Calculated properties

According to DFT-PBEsol, the 2H-Si (0001) surface (hydrogen-terminated film, 12.7 Å thick) (remark: doubtful: it includes the strain energy of another functional's geometry) has an excess energy per unit surface area vs. the bulk and free H₂ molecules of 0.122 J/m².

At the DFT-PBEsol level, the 4H-SiC (101̄0) surface (hydrogen-terminated film, 10.7 Å thick) (remark: doubtful: it includes the strain energy of another functional's geometry) shows an excess energy per unit surface area vs. the bulk and free H₂ molecules of -0.019 J/m².

According to DFT-PBE, the zinc-blende SiGe (110) surface (hydrogen-terminated film, 9.8 Å thick) (remark: doubtful: it includes the strain energy of another functional's geometry) has an excess energy per unit surface area vs. the bulk and free H₂ molecules of 0.255 J/m².

At the SevenNet-l3i5 (machine-learned potential) level, the orthorhombic SnSi₃ (100) surface (Pmma, #51) (hydrogen-terminated film, 7.9 Å thick) shows an excess energy per unit surface area vs. the bulk and free H₂ molecules of 0.278 J/m².

According to PET-MAD-S 1.6 (machine-learned potential), the orthorhombic Si₃GeSn₂ (100) surface (Imm2, #44) (hydrogen-terminated film, 8.2 Å thick) has an excess energy per unit surface area vs. the bulk and free H₂ molecules of 0.338 J/m².

At the DFT (LDA) level, a (111)-oriented surface of diamond (C) (hydrogen-terminated film, 6.2 Å thick) shows an excess energy per unit surface area vs. the bulk and free H₂ molecules of -1.060 J/m².

At the PET-MAD-S 1.6 (machine-learned potential) level, the (11-20) surface of SnSiGe2 (R3m) (4.2 Å film, hydrogen-capped) shows an excess energy per unit surface area vs. the bulk and free H₂ molecules of 0.345 J/m².

According to PET-MAD-S 1.6 (machine-learned potential), the tetragonal SnSi₂Ge₃ (100) surface (I4̄m2, #119) (hydrogen-terminated film, 6.1 Å thick) has an excess energy per unit surface area vs. the bulk and free H₂ molecules of 0.363 J/m².

At the DFT (r2SCAN) level, the 4H-Ge (101̄0) surface (P6₃/mmc, #194) (hydrogen-terminated film, 13.9 Å thick) shows an excess energy per unit surface area vs. the bulk and free H₂ molecules of 0.316 J/m².

According to DFT-PBEsol, the trigonal SnGe (112̄0) surface (P3m1, #156) (hydrogen-terminated film, 4.3 Å thick) has an excess energy per unit surface area vs. the bulk and free H₂ molecules of 0.328 J/m².

According to PET-OMat-S (machine-learned potential), the orthorhombic GeSi₇ (010) surface (Cmm2, #35) (hydrogen-terminated film, 9.5 Å thick) has an excess energy per unit surface area vs. the bulk and free H₂ molecules of 0.350 J/m².

At the DFT-PBEsol level, the tetragonal SnSi₅ (100) surface (I4̄m2, #119) (hydrogen-terminated film, 7.9 Å thick) shows an excess energy per unit surface area vs. the bulk and free H₂ molecules of 0.187 J/m².